{"formula": "non-crystalline Si3N4 with 4.3 surface NH2 and 4.3 surface NH per square nanometer", "case": "reaction N-H* + HfCp(NMe2)3 → N-Hf(C5H5)(NMe2)2* + HNMe2 (HfCp(NMe2)3 = (cyclopentadienyl)tris(dimethylamido)hafnium) at a full inhibitor layer of butylamine (bound by BuNH2 → C4H11N*; 1.7 per nm²), less one molecule per cell,, cell footprint 1.16 nm²", "xc": "HSE06-D3(BJ)//r2SCAN+rVV10", "remark": "not checked against measurements; a spectator ligand has slipped on or left its metal; its edge-sharing tetrahedra may be unusually reactive; one patch of a glass that a learned potential made; the slab has a lower form", "energy change of reaction from isolated reactants to adsorbed products [eV]": -1.07}
{"formula": "Si30B8O72 model of borosilicate glass with four B for every 15 Si", "case": "reaction Si-O + HF → Si-F + H-O of one molecule with one Si-O bond, attack on Si bonded to 4 O, cleaving one typical 1.61 Å bond to O that bridges 2 Si at 148°", "xc": "r2SCAN on r2SCAN+rVV10 geometries", "remark": "not checked against measurements; the glass is a bond-switching model", "energy of the pre-reaction complex relative to the gas-phase molecule and the bare glass [eV]": -0.33}
{"formula": "InGaZnO4 (space group R3m) doped with 1.4×10²¹ cm⁻³ Ta on 11.1% of the In sites", "case": "non-SOC calculation, crystal with distinct Ga and Zn layers, ordered array of charge-neutral dopants, undoped lattice constants from r2SCAN", "xc": "HSE06 on r2SCAN geometries", "remark": "not checked against measurements; the mass is rough, as the band is strongly mixed", "ratio of doped to pristine band group velocity at the Fermi level, with supercell folding corrected for": 0.69}
{"formula": "hydroxylated β-Ga2O3(010), with 5.8 terminal OH and 5.8 bridging OH per nm²", "case": "band of the bend of OH bonded to two Ga (the 3rd highest in wavenumber of 6 such; 2 modes per cell), 1.4 nm² cell", "xc": "DFT (PBEsol)", "remark": "not checked against measurements", "out-of-plane IR intensity per cell [km/mol]": 24}
{"formula": "single Rh adatom at an In-substituted B-type step of Rh(111), with every second edge atom replaced by In", "xc": "transition-state theory on RPBE with PBEsol's prefactor", "remark": "the same calculation in r2SCAN+rVV10 missed its lab check on barriers; the adatom is metastable, as it's lower once it enters or rearranges the surface; the added element's arrangement is assumed", "jump rate per path over the step edge to the lower terrace at 25 °C [s⁻¹]": 0.066, "jump rate per path over the step edge to the lower terrace at 100 °C [s⁻¹]": 33, "jump rate per path over the step edge to the lower terrace at 250 °C [s⁻¹]": 39000, "jump rate per path over the step edge to the lower terrace at 400 °C [s⁻¹]": 2e+06}
{"formula": "gallium arsenide", "sg": "F-43m, #216", "case": "Si_Ga at the Ga core of the 90° Shockley partial dislocation, Burgers vector 1/6⟨112⟩, line along ⟨110⟩, glide plane (111), core structure: glide set, with the double-period reconstruction, one defect per 16.0 Å of line", "xc": "r2SCAN meta-GGA", "distance between silicon and its closest atom in the bulk, charge +1 [Å]": 2.4, "Löwdin partial charge of Si in the bulk for the +1 charge state [e]": 0.38}
{"formula": "the gas-phase dissociative ionization e⁻ + IrO2I → IrOI⁺ + O + 2 e⁻", "xc": "B2GP-PLYP-D3(BJ)//ωB97X-D3(BJ)", "remark": "not checked against measurements; a ground state's spin is unsure", "thermochemical reaction threshold ΔE(0 K) [eV]": 14.92}
{"formula": "Au(C6H5N3)(H2O)3³⁺ (aq)", "case": "square planar, singlet, ligand bound by 1 ring N, protonated at ring N; ligand, in any protonation state: benzotriazole", "xc": "B3LYP-D4/C-PCM with no outer waters", "O-H bond distance (most positive H) [Å]": 0.982, "zero-point energy [kJ mol⁻¹]": 497.0, "number of atoms directly bonded to the gold atom": 4}